First-principles data

[r2SCAN] zinc-blende CdTe (F-43m), +4.5% shear strain between [001] and [110]: energy relative to the unstrained cell = 4.424 meV/atom, shear stress = 0.893 GPa